Crystal  Symmetry  Case  Method  Remark  Specific surface energy [J m⁻²]
Hf2Au3  I4/mmm  (110) surface, 7.3 Å film  PET-OMat-S (machine-learned potential)  -  1.3
Nb3N2  R-3c  (10-11) surface, 8.7 Å film  LDA (VWN)  doubtful: it includes the strain energy of another functional's geometry  2.8
Mn2Ga2Sn  P-3m1  (0001) surface, 14.9 Å film  optPBE-vdW  -  1.4
Sc3CoAl3Sn2  P-62m  (10-10) surface, 6.0 Å film  r2SCAN+rVV10  -  1.3